| compound | space group | case | theory | remark | result |
|---|---|---|---|---|---|
| cubic yttrium(III) oxide | Ia3̄ | complex formed by a native O interstitial and a Si-on-Y substitution (Oᵢ–Si_Y), charge +1, C1 symmetry, local vibrational mode: the 5th highest of 5 | r2SCAN | its lab check passed, but had no case like this; may lie within the host's longitudinal optical band | isotope shift of the harmonic wavenumber (³⁰Si in place of ²⁸Si at the defect's Si) -2.7 cm-1; isotope shift of the harmonic wavenumber (¹⁸O in place of ¹⁶O at the defect's O) -4.3 cm-1 |
| hexagonal lanthanum(III) oxide | - | complex formed by a H interstitial defect and a Ge-on-La substitution (Hᵢ–Ge_La), charge +2, C1 symmetry, local vibrational mode: the 2nd highest of 3 found about its light atoms, a bend or wag of H across its bond to O | r2SCAN | - | isotope shift of the harmonic wavenumber (D in place of the defect's H) -233.4 cm-1; harmonic H/D wavenumber ratio (D in place of the defect's H) 1.385 |